Simulation summary

FeCoB (Fmmm), substitutional carbon impurity at the boron site, x_C = 25%; PBE; density of states N(E) averaged over approximately E_F ± 0.4 eV: 0.881 states/eV per atom; spin polarization around the Fermi energy: -37.95 %; net spin magnetic moment per cell: 12.01 μ_B; maximum local spin moment: 2.075 μ_B
TiTaC2 (R-3m); r2SCAN; density of states N(E) averaged over approximately E_F ± 0.4 eV: 0.270 states/eV per atom
Hf4ZrN5 (Immm), substitutional oxygen impurity at the nitrogen site (site 3 of 3), x_O = 20%; r2SCAN; density of states N(E) averaged over approximately E_F ± 0.4 eV: 0.336 states/eV per atom
YCuAs2 (P4/nmm), neutral yttrium vacancy, 32-atom supercell; PBEsol; density of states N(E) averaged over approximately E_F ± 0.4 eV: 0.353 states/eV per atom
AgAl (R-3m); PBEsol; density of states N(E) averaged over approximately E_F ± 0.4 eV: 0.338 states/eV per atom
rock-salt YSe, substitutional sulfur impurity at the selenium site, 1 out of 16; PBE; density of states N(E) averaged over approximately E_F ± 0.4 eV: 0.516 states/eV per atom
B1 HfN, substitutional molybdenum impurity at the hafnium site, 1 out of 16; PBEsol; density of states N(E) averaged over approximately E_F ± 0.4 eV: 0.282 states/eV per atom
ZrTiSi2 (P21/m), Zn substituting for Si (next to 2 Si, 4 Ti and 3 Zr), under +1% of biaxial strain in the (100) plane (on the ordered crystal's own axes), 12.5% Zn; LDA; density of states N(E) averaged over approximately E_F ± 0.4 eV: 0.485 states/eV per atom
Al2Cu (Immm), substitutional tin impurity at the aluminum site, 1 out of 18; PBEsol; density of states N(E) averaged over approximately E_F ± 0.4 eV: 0.343 states/eV per atom
Ti2CN (Pmmn), substitutional lead impurity at the titanium site (next to 2 C and 4 N), x_Pb = 12.5%; r²SCAN+SOC; density of states N(E) averaged over approximately E_F ± 0.4 eV: 0.351 states/eV per atom
Ti2NbCo8Al (Pmm2), neutral Nb-on-Ti antisite (next to 12 Co, 2 Nb and 2 Ti), 24-atom cell; PBEsol; density of states N(E) averaged over approximately E_F ± 0.4 eV: 1.369 states/eV per atom; spin polarization around the Fermi energy: -10.27 %; maximum local spin moment: 0.297 μ_B
CaN2 (I4/mmm), C substituting for N, 6.25% C; r2SCAN; density of states N(E) averaged over approximately E_F ± 0.4 eV: 0.435 states/eV per atom
TaNbN2 (P-6); PBE; density of states N(E) averaged over approximately E_F ± 0.4 eV: 0.116 states/eV per atom
ZrTa5C6 (P-3m1), neutral tantalum vacancy (site 2 of 3), 36-atom supercell; r2SCAN; density of states N(E) averaged over approximately E_F ± 0.4 eV: 0.249 states/eV per atom
VTaNbC3 (P3m1), substitutional hafnium impurity at the vanadium site, 1 out of 4; r²SCAN+rVV10; density of states N(E) averaged over approximately E_F ± 0.4 eV: 0.373 states/eV per atom
marcasite-type CuSe2, neutral copper vacancy, 24-atom supercell; PBEsol; density of states N(E) averaged over approximately E_F ± 0.4 eV: 0.487 states/eV per atom